{"compound": "TiCoRhCu", "space_group": "#47", "method": "r2SCAN", "theoretical bandgap energy [eV]": 0.00}
{"compound": "Rb3PuCl6", "space_group": "#14", "method": "r2SCAN+rVV10", "theoretical bandgap energy [eV]": 1.17}
{"compound": "NaTlCl4", "space_group": "I41/a", "method": "HSE06", "theoretical bandgap energy [eV]": 3.34}
{"compound": "Al8SbAs7", "space_group": "#216", "method": "GW (G0W0 from r2SCAN)", "theoretical bandgap energy [eV]": 2.00}
{"compound": "MnCu4Au3", "space_group": "#51", "method": "r2SCAN", "theoretical bandgap energy [eV]": 0.00}
{"compound": "C24H20CuN14O6", "space_group": "#2", "method": "HSE06", "theoretical bandgap energy [eV]": 3.53}
{"compound": "GeVSe3", "space_group": "#11", "method": "r2SCAN+rVV10", "theoretical bandgap energy [eV]": 0.00}
{"compound": "Ca2GeSe4", "space_group": "#62", "method": "r2SCAN+rVV10", "theoretical bandgap energy [eV]": 2.17}
{"compound": "AlAtBr6", "space_group": "#4", "method": "r2SCAN+rVV10", "theoretical bandgap energy [eV]": 1.99}
{"compound": "Y6Ag5Ga", "space_group": "#65", "method": "r2SCAN", "theoretical bandgap energy [eV]": 0.00}
{"compound": "C14H10Cl2N2O", "space_group": "P-1", "method": "r2SCAN+rVV10", "theoretical bandgap energy [eV]": 2.87}
{"compound": "Rb2PtSeS", "space_group": "Imm2", "method": "HSE06", "theoretical bandgap energy [eV]": 2.23}
{"compound": "Tl2OsBr2Cl4", "space_group": "C2/m", "method": "HSE06", "theoretical bandgap energy [eV]": 1.35}
{"compound": "Sr2ZnO2Br2", "space_group": "#139", "method": "HSE06", "theoretical bandgap energy [eV]": 3.25}
{"compound": "Ba5LaTe6", "space_group": "#12", "method": "r2SCAN+rVV10", "theoretical bandgap energy [eV]": 0.00}
{"compound": "MnFeO(BO3)", "space_group": "#62", "method": "r2SCAN+U", "theoretical bandgap energy [eV]": 0.78}
{"compound": "Al3(PO4)2F3·7H2O", "space_group": "P-1", "method": "HSE06", "theoretical bandgap energy [eV]": 7.27}
{"compound": "Nb2NiRh2", "space_group": "#12", "method": "r2SCAN", "theoretical bandgap energy [eV]": 0.00}
{"compound": "Ba2TaMoO6", "space_group": "#225", "method": "HSE06", "theoretical bandgap energy [eV]": 1.58}
{"compound": "LiMnP2O7", "space_group": "#5", "method": "HSE06", "theoretical bandgap energy [eV]": 2.96}
{"compound": "Ba2YTaS6", "space_group": "Fm-3m", "method": "HSE06", "theoretical bandgap energy [eV]": 1.27}
{"compound": "RbLiOs2O8", "space_group": "#12", "method": "HSE06", "theoretical bandgap energy [eV]": 1.73}
{"compound": "CsCaUCl6", "space_group": "#163", "method": "HSE06", "theoretical bandgap energy [eV]": 3.40}
{"compound": "FrCuO", "space_group": "Cmcm", "method": "HSE06", "theoretical bandgap energy [eV]": 1.92}